Simulation summary

Compound, Symmetry, Theory, net magnetization [μB/atom]
CrMn2Si6, C222, DFT-PBE, 0.22
FePtGe2, P21, WC, 0.00